DFT-PBEsol predicts that cubic ordered CaMg₀.₇₅Cd₀.₂₅ (Im3̄m) has a formation enthalpy of -0.15 eV per atom. hybrid DFT (HSE06) predicts that orthorhombic Co₂Cu₃Pd₃ (Pmmn) (superlattice, 2/2 stacking) has a near-Fermi-level density of states (DOS, window half-width ≈ 0.4 eV) of 0.313 states/eV per atom, a spin polarization near the Fermi level of -19.65 % and a max. atomic spin moment ms of 2.580 μ_B. DFT-PBEsol predicts that tetragonal ordered Zr₄CuAs₀.₅P₀.₅ (P4/m) (superlattice, 2/2 stacking) has a formation enthalpy of -0.59 eV per atom. DFT (r2SCAN) gives monoclinic ordered Ta₀.₅Nb₀.₅Pd₃ (P2₁/m) (superlattice, 2/2 stacking) a near-Fermi-level density of states (DOS, window half-width ≈ 0.4 eV) of 0.527 states/eV per atom.